Computed values

HSE06 predicts that tetragonal LaMnNP (P4/nmm, #129) (biaxially strained by -1.5% in the (001) plane) has a net spin moment of 0.48 μ_B/atom.